When Ag2AuIrS4 [Pbam, orthorhombic] is calculated with r2SCAN, the density is 7.72 g/cm³, the energy above competing phases is 8 meV/atom and the cohesive energy is 3.78 eV/atom. When LiCaAlBi2 [P3m1, trigonal] is calculated with HSE06, the density is 5.82 g/cm³ and the energy above competing phases is 40 meV/atom. When Y5Ge13 [Cmme] is calculated with r2SCAN, the density is 6.14 g/cm³, the energy above competing phases is 59 meV/atom, the cohesive energy is 4.46 eV/atom and the states at Fermi level is 0.25 per eV per atom. When spinel nickel orthogermanate is calculated with r2SCAN, the density is 6.07 g/cm³ and the cohesive energy is 5.01 eV/atom. When Na3LaN [P4/nmm, tetragonal] is calculated with r2SCAN, the density is 2.49 g/cm³, the energy above competing phases is 33 meV/atom, the cohesive energy is 2.97 eV/atom and the states at Fermi level is 0.31 per eV per atom. We ran r2SCAN on HfTa2ON4 [Cmcm, orthorhombic] and found that its density is 9.53 g/cm³, its energy above competing phases is 38 meV/atom and its cohesive energy is 7.34 eV/atom. We ran r2SCAN on NaCu3O4 [Pm-3n, cubic] and found that its density is 5.84 g/cm³, its energy above competing phases is 37 meV/atom, its cohesive energy is 3.94 eV/atom and its states at Fermi level is 0.29 per eV per atom. We ran r2SCAN+rVV10 on NaLi3Mg2Cd2Bi4 [P-42m] and found that its density is 5.95 g/cm³, its energy above competing phases is 24 meV/atom and its cohesive energy is 2.27 eV/atom. We ran r2SCAN+rVV10 on LiMgAuAl2O5 [P21/m] and found that its density is 6.30 g/cm³ and its cohesive energy is 5.49 eV/atom. We ran r2SCAN on LaAl3Si4 [P-4m2] and found that its density is 3.62 g/cm³, its energy above competing phases is 280 meV/atom, its cohesive energy is 4.18 eV/atom and its states at Fermi level is 0.41 per eV per atom. We ran r2SCAN on Nd14Cu2P6S7 [P63/mmc, hexagonal] and found that its density is 6.02 g/cm³, its energy above competing phases is 5 meV/atom and its states at Fermi level is 0.35 per eV per atom. We ran r2SCAN on PdPtS2 [Pmna, orthorhombic] and found that its density is 8.09 g/cm³, its energy above competing phases is 2 meV/atom and its cohesive energy is 4.43 eV/atom.